Calculated properties

* RbBS2, (11-20)-oriented slab, about 8 Å thick, with Cs for the outermost Rb: r2SCAN computed band gap E_g 3.02 eV